Calculated properties

With optB88-vdW//r²SCAN+rVV10, we obtain for the reaction HfCl4 → HfCl3* + Cl* at a full inhibitor layer of 1,2-ethanedithiol (bound by ethanedithiol → C2H5S2* + ½ H2; 3.4 per nm²), less one molecule per cell, on bare W(110) surface (1.48 nm² cell) (remark: not checked against measurements) a reaction energy (from the separated reactants to the adsorbed products) of -1.96 eV.
Calculations on the reaction [C2H4S2]H* + HfCl4 → [C2H4S2]HfCl3* + HCl at a full inhibitor layer of 1,2-ethanedithiol (bound by ethanedithiol + OH* → C2H5S2* + H2O; 3.3 per nm²), less one molecule per cell, on amorphous HfO₂ surface with an OH density of 6.7 nm⁻² (1.19 nm² cell, gas at 10 Pa) with transition-state theory on HSE06-D3(BJ)//r²SCAN+rVV10 (remark: not checked against measurements; one patch of a glass that a learned potential made; with estimated vibrations) yield a log10 of the rate constant of the reaction from the adsorbed state in s⁻¹ (250 °C) of 1.2.
Calculations on the reaction Ru(tmm)(CO)3 → Ru(tmm)(CO)2* + CO* (Ru(tmm)(CO)3 = tricarbonyl(trimethylenemethane)ruthenium) at a full inhibitor layer of hexafluoroacetylacetone (enol) (bound by Hhfac → C5HO2F6* + ½ H2; 2.7 per nm²), less one molecule per cell, on bare Cu(111) (1.48 nm² cell) with r²SCAN+rVV10 (remark: not checked against measurements; the inhibitors move aside, over an unknown barrier) yield a shift of the transition-state energy by the inhibitor (inhibited less uninhibited surface, each at its best site) of -0.27 eV.
With rev-vdW-DF2//r²SCAN+rVV10, we obtain for the reaction C4H7O2* + H2O → nPrCOOH + OH* at a full inhibitor layer of butanoic acid (bound by nPrCOOH + OH* → C4H7O2* + H2O; 3.4 per nm²) on amorphous SiO₂ surface with an OH density of 4.1 nm⁻² (1.45 nm² cell) (remark: r2SCAN+rVV10 missed its lab check on layers' densities and losses; a higher saddle may lie on the way; one patch of a glass that a learned potential made; the slab has a lower form) an activation barrier (from the adsorbed state) of 0.85 eV and a transition-state energy (relative to the separated reactants) of 0.39 eV.